Simulation summary

compound, symmetry, theory, result
Ba3Fe10SnO20, C2/m, r2SCAN+U, shortest Fe–O bond length 1.84 Å; shortest Sn–O bond length 2.02 Å; shortest Ba–O bond length 2.59 Å
YMgInGa, Pmmm, r2SCAN meta-GGA, shortest Mg–In bond length 3.11 Å; shortest Y–Ga bond length 3.11 Å
Hf4MnN2, Cmcm, r2SCAN meta-GGA, shortest Hf–N bond length 2.22 Å; shortest Hf–Mn bond length 2.57 Å
C12H22ClNO4, P21, r2SCAN+rVV10, shortest H–O bond length 1.00 Å; shortest H–N bond length 1.04 Å; shortest C–H bond length 1.09 Å; shortest C–O bond length 1.21 Å; shortest H–Cl bond length 2.03 Å
K3Ba2NpS6, C2/m, r2SCAN+rVV10, shortest Np–S bond length 2.63 Å; shortest Ba–S bond length 3.12 Å; shortest K–S bond length 3.13 Å
Ti4PtN2, Cmcm, r2SCAN meta-GGA, shortest Ti–N bond length 2.08 Å; shortest Ti–Pt bond length 2.54 Å
MgCo4O8, C2, r2SCAN+U, shortest Co–O bond length 1.83 Å; shortest Mg–O bond length 1.93 Å
Hf2TiTe4, C2/m, r2SCAN+rVV10, shortest Ti–Te bond length 2.79 Å; shortest Hf–Te bond length 2.84 Å
C10H18FNO3, P21, r2SCAN+rVV10, shortest H–O bond length 0.98 Å; shortest C–H bond length 1.09 Å; shortest C–O bond length 1.23 Å; shortest C–N bond length 1.35 Å; shortest C–F bond length 1.41 Å
Mg6In12Sn, R-3m, r2SCAN meta-GGA, shortest In–In distance 2.92 Å; shortest Mg–Sn bond length 3.04 Å; shortest Mg–In bond length 3.06 Å
BaLaInO4, Pca21, r2SCAN meta-GGA, shortest In–O bond length 2.13 Å; shortest La–O bond length 2.35 Å; shortest Ba–O bond length 2.53 Å
Li3FeO2F2, P2/c, r2SCAN+U, shortest Fe–O bond length 1.95 Å; shortest Li–F bond length 2.02 Å; shortest Li–O bond length 2.03 Å